Simulation summary

B3LYP-D4/C-PCM with 12 explicit outer waters gives aqueous [GaF6]³⁻ (octahedral, singlet) a mean bond length from Ga to F of 1.931 Å, a number of hydrogen bonds donated to the outer waters of 0.00 and a number of hydrogen bonds accepted from the outer waters of 11.
RPBE//rev-vdW-DF2 predicts that Rh(acac)(CO)2 adsorbed on Rh(111) precovered with 3.8 NH per nm² (1.57 nm² cell, acac: acetylacetonate) (remark: the same calculation in rev-vdW-DF2 missed its lab check on clean surfaces) has an adsorption energy (negative if bound) of -0.24 eV and a change in adsorption energy from the clean surface (positive if weaker) of 0.43 eV.